First-principles data

Calculations on Sr2Cl3 (P42/mcm, tetragonal) (spin-restricted) with r²SCAN yield a bulk elastic modulus of 28 GPa.
With r²SCAN, we obtain for ScAg2 (I4/mmm, tetragonal) a bulk elastic modulus of 99 GPa.
With r²SCAN, we obtain for Cu3Tc4O12 (Im-3) a bulk elastic modulus of 235 GPa.
With r2SCAN+rVV10, we obtain for Li2PdF6 (C2/m) a bulk elastic modulus of 33 GPa.
Calculations on Be3Al4O9 (Cm, monoclinic) with r²SCAN yield a bulk elastic modulus of 203 GPa.
Calculations on EuTl (Pm-3m, cubic) with r²SCAN yield a bulk elastic modulus of 37 GPa.
Calculations on PbC6ClF (P1, triclinic) with r2SCAN+rVV10 yield a bulk elastic modulus of 81 GPa.
With r²SCAN, we obtain for L12 ScPd3 (Pm-3m) a bulk elastic modulus of 159 GPa.
Calculations on NaTlAg2F6 (P21/c, monoclinic) with r2SCAN+rVV10 yield a bulk elastic modulus of 60 GPa.
With r²SCAN, we obtain for GaAl2BO6 (Pmn21, orthorhombic) a bulk elastic modulus of 178 GPa.
Calculations on NbNiGe (Pnma) with r²SCAN yield a bulk elastic modulus of 204 GPa.
Calculations on LaNi2Zn (R-3m, rhombohedral) with r²SCAN yield a bulk elastic modulus of 105 GPa.
Calculations on TmMg2 (P63/mmc) with PBE yield a bulk elastic modulus of 44 GPa.
With r²SCAN, we obtain for LiBeAs (P4/nmm) a bulk elastic modulus of 57 GPa.
With r²SCAN, we obtain for Y2B7C (Pmc21, orthorhombic) a bulk elastic modulus of 197 GPa.
With r2SCAN+rVV10, we obtain for KNaSe (Pnma, orthorhombic) a bulk elastic modulus of 25 GPa.
Calculations on Os2NbIn (Fm-3m, cubic) with r²SCAN yield a bulk elastic modulus of 258 GPa.
With r2SCAN+rVV10, we obtain for Li2TiGeO5 (P4/nmm) a bulk elastic modulus of 107 GPa.
With r2SCAN+rVV10, we obtain for KAlTe2 (I4/mcm, tetragonal) a bulk elastic modulus of 24 GPa.
Calculations on TiCoGeH (P4/nmm, tetragonal) with r²SCAN yield a bulk elastic modulus of 164 GPa.
Calculations on W2IrB2 (Pnnm, orthorhombic) with r²SCAN yield a bulk elastic modulus of 354 GPa.
With r2SCAN+rVV10, we obtain for CsPd2Hg3 (P6/mmm, hexagonal) a bulk elastic modulus of 56 GPa.
With r2SCAN+rVV10, we obtain for TlNbOCl4 (C2, monoclinic) a bulk elastic modulus of 22 GPa.
With r²SCAN, we obtain for MgPd2Zn (P4/mmm) a bulk elastic modulus of 127 GPa.